Computed values

CrYO3 (space group R-3c, #167)
functional: HSE06
calculated least direct gap: 4.60 eV